DFT results

Ba$_8$Cu$_3$In$_4$N$_5$ (No. 71) / HSE / calculated fundamental gap including spin–orbit effects: 0.00 eV
V$_2$WSi$_6$ (No. 21) / r²SCAN / calculated fundamental gap including spin–orbit effects: 0.00 eV
Sr$_2$AgAu$_2$ (No. 71) / r²SCAN / calculated fundamental gap including spin–orbit effects: 0.00 eV
CuAgAuZn (No. 119) / r²SCAN / calculated fundamental gap including spin–orbit effects: 0.00 eV
barium tritelluride (No. 25) / HSE / calculated fundamental gap including spin–orbit effects: 0.00 eV
Ag$_3$PbBr$_2$F$_6$ (No. 12) / r²SCAN / calculated fundamental gap including spin–orbit effects: 0.00 eV
AgSnTeSe (No. 166) / HSE / calculated fundamental gap including spin–orbit effects: 0.00 eV
TaNbW$_2$S$_8$ (No. 25) / HSE / calculated fundamental gap including spin–orbit effects: 0.00 eV
GaSn$_2$Bi (No. 123) / HSE / calculated fundamental gap including spin–orbit effects: 0.00 eV
Cu$_2$InSeS$_2$ (No. 9) / HSE / calculated fundamental gap including spin–orbit effects: 0.00 eV
Hf$_4$IrCu$_3$ (No. 47) / r²SCAN / calculated fundamental gap including spin–orbit effects: 0.00 eV
Sc$_2$FePtC (No. 123) / r²SCAN / calculated fundamental gap including spin–orbit effects: 0.00 eV
Y$_2$CuAu (No. 38) / r²SCAN / calculated fundamental gap including spin–orbit effects: 0.00 eV
Ta$_6$NbFe$_5$ (No. 71) / r²SCAN / calculated fundamental gap including spin–orbit effects: 0.00 eV
NiTeSe (No. 31) / r²SCAN / calculated fundamental gap including spin–orbit effects: 0.00 eV
Hf2N2Te (P-3m1) / HSE / calculated fundamental gap including spin–orbit effects: 0.00 eV
Ca$_2$SnBiN (No. 123) / HSE / calculated fundamental gap including spin–orbit effects: 0.00 eV
Li$_2$RhPtCd$_2$In$_2$ (No. 115) / r²SCAN / calculated fundamental gap including spin–orbit effects: 0.00 eV
MgAgBi (No. 160) / r2SCAN+rVV10 / calculated fundamental gap including spin–orbit effects: 0.00 eV
SrYAuSi$_3$ (No. 69) / r²SCAN / calculated fundamental gap including spin–orbit effects: 0.00 eV
Ca$_5$Pt$_2$Sb (No. 140) / r²SCAN / calculated fundamental gap including spin–orbit effects: 0.00 eV
Sr$_2$Cu$_4$AuGe$_3$ (No. 115) / r²SCAN / calculated fundamental gap including spin–orbit effects: 0.00 eV
La2NiPt3In2 (P3m1) / r²SCAN / calculated fundamental gap including spin–orbit effects: 0.00 eV
CuPtO$_4$ (No. 14) / r²SCAN / calculated fundamental gap including spin–orbit effects: 0.00 eV